First-principles data

HSE06 predicts that NaAmO2 (I41/amd) has a computed least direct gap of 2.22 eV.
HSE06 predicts that BaIn2Si3O10 (P21/m) has a computed least direct gap of 4.94 eV and a computed band gap with spin-orbit coupling of 4.91 eV.
HSE06 gives TlBa2PuO6 (C2/m) a computed least direct gap of 2.25 eV.
HSE06 predicts that Ag₂BiSbSe₄ (Imma, No. 74) has a computed least direct gap of 1.49 eV, a computed band gap with spin-orbit coupling of 0.55 eV and a computed least direct gap with spin-orbit coupling of 1.35 eV.
HSE06 gives Ca₂CuF₈ (C2/m, No. 12) a computed least direct gap of 1.54 eV.
HSE06 predicts that SrAlGeH (P3m1, No. 156) has a computed least direct gap of 1.78 eV and a computed band gap with spin-orbit coupling of 1.17 eV.
HSE06 gives Cs₂AgRuCl₆ (Fm3̄m, No. 225) a computed least direct gap of 2.10 eV.
r²SCAN+U predicts that Rb₂InNp₃O₁₂ (C2/m, No. 12) has a computed least direct gap of 1.56 eV and a computed band gap with spin-orbit coupling of 1.14 eV.
HSE06 gives HgCd₂AuO₄ (C2/m, No. 12) a computed least direct gap of 0.25 eV.
r²SCAN+U+rVV10 predicts that RbWBr₆ (C2/c, No. 15) has a computed least direct gap of 0.93 eV and a computed band gap with spin-orbit coupling of 0.85 eV.
HSE06 gives TiTaMoO₆ (P3̄1c, No. 163) a computed least direct gap of 2.43 eV.
HSE06 gives CaGe(PO₄)₂ (C2/m, No. 12) a computed least direct gap of 6.36 eV and a computed band gap with spin-orbit coupling of 6.27 eV.
r²SCAN+U predicts that AlVO₃ (Pnma, No. 62) has a computed least direct gap of 1.85 eV.
HSE06 predicts that C₄H₂Cl₂N₂S (P2₁/c, No. 14) has a computed least direct gap of 3.45 eV and a computed band gap with spin-orbit coupling of 3.35 eV.
HSE06 predicts that C14H8Mn2MoN12 (P-1) has a computed least direct gap of 3.42 eV.
HSE06 predicts that La2MnTiS6 (P21/c) has a computed least direct gap of 1.81 eV.
HSE06 predicts that Na₃CrV₃S₈ (R3m, No. 160) has a computed least direct gap of 0.94 eV.
r²SCAN predicts that LiCuZrS₃ (P2₁/m, No. 11) has a computed least direct gap of 0.77 eV.
r²SCAN+rVV10 predicts that C5H5N6NaO (P21/c) has a computed least direct gap of 3.71 eV.
r²SCAN+rVV10 predicts that TlBaNbSe₄ (P2₁/m, No. 11) has a computed least direct gap of 1.97 eV and a computed band gap with spin-orbit coupling of 1.93 eV.
GW (G0W0@r²SCAN) gives Ba₃Si₆O₁₂N₂ (P3̄, No. 147) a computed least direct gap of 7.83 eV, a quasiparticle weight at valence top of 0.80, a quasiparticle weight at conduction bottom of 0.86, a computed band gap with spin-orbit coupling of 7.57 eV and a computed least direct gap with spin-orbit coupling of 7.83 eV. In the lab, it shows an optical gap of 5.25 eV (powder, Tauc plot with exponent 1/2, diffuse reflectance).
HSE06 gives YSc₃C₂S₂ (P3m1, No. 156) a computed least direct gap of 1.20 eV and a computed band gap with spin-orbit coupling of 0.46 eV.
HSE06 gives BaMoO₄Cl (C2/m, No. 12) a computed least direct gap of 4.16 eV and a computed band gap with spin-orbit coupling of 4.04 eV.
HSE06 predicts that K₂CeU₂S₆ (C2/m, No. 12) has a computed least direct gap of 0.67 eV.